TaN (No. 189), Al in solid solution, rich limits set by the pure elements or spontaneous vacancies, ignoring other compounds by optB86b-vdW on r2SCAN geometries (remark: the same calculation in r2SCAN missed its lab check; may not be converged with the cell's size; this route is in doubt) → equilibrium activation energy of diffusion by Ta vacancies, from its most stable site (Ta-rich) 6.83 eV, equilibrium activation energy of diffusion by Ta vacancies, from its most stable site (N-rich) 4.15 eV